Computed values

compound	symmetry	theory	result
Hf4RhPd	Cmmm	r²SCAN	elastic constant (C11) 243 GPa; elastic constant (C12) 118 GPa; elastic constant (C13) 105 GPa; elastic constant (C22) 195 GPa; elastic constant (C23) 118 GPa; elastic constant (C33) 244 GPa
Tl3DyAc2Te6	C2/m	r²SCAN+rVV10 shifted to the HSE06 gap	refractive index at long wavelengths 2.88; electronic permittivity 8.27; refractive index at 589 nm 3.29; birefringence at long wavelengths 0.014; birefringence at 589 nm 0.006; onset of direct absorption at 1 per μm 2.42 eV